formula; space group; case; method; remark; result
SnSi₇C₈; #156; shear strain of +6.75% between the [112̄0] and [0001] directions; MACE-MPA-0 (machine-learned potential); -; "ΔE vs. the undeformed cell 18.06 meV/atom; shear stress σs 7.554 GPa"
Sn2GeSi; Pmm2; -0.75% biaxial strain in the (100) plane; PET-OMAD-S (machine-learned potential); -; "ΔE vs. the undeformed cell 0.976 meV/atom; avg. in-plane stress (+ = tension) -0.739 GPa"
zinc tungsten oxide; -; nanosheet, both in-plane lattice constants changed by +1%; PET-OMAD-S (machine-learned potential); -; "ΔE vs. the undeformed cell 1.885 meV/atom; mean in-plane stress (σxx + σyy)/2 (negative in compression) 1.578 N/m"
W₃Ag₂; #69; (100) biaxial strain, ε = +1.2%; PET-MAD-S 1.6 (machine-learned potential); -; "ΔE vs. the undeformed cell 3.473 meV/atom; avg. in-plane stress (+ = tension) 2.795 GPa"
Ruddlesden-Popper Sr2ZrO4; I4/mmm; -2.4% uniaxial strain along [001], other dimensions held; PET-OMAD-S (machine-learned potential); -; "ΔE vs. the undeformed cell 6.731 meV/atom; σ (uniaxial, tension positive) -6.110 GPa"
zinc silicon nitride; #160; under biaxial strain of +3% in the (101̄0) plane, other dimensions fixed; PET-OMAD-S (machine-learned potential); -; "ΔE vs. the undeformed cell 23.56 meV/atom; avg. in-plane stress (+ = tension) 11.06 GPa"
Sc₂Zn₂CP₂; #187; (0001) biaxial strain, ε = -1.2%; PW91; doubtful: it includes the strain energy of another functional's geometry; ΔE vs. the undeformed cell 2.945 meV/atom
Si₂GeSn; #115; (001) biaxial strain, ε = -2.4%; PET-OMat-S (machine-learned potential); -; "ΔE vs. the undeformed cell 9.861 meV/atom; avg. in-plane stress (+ = tension) -2.740 GPa"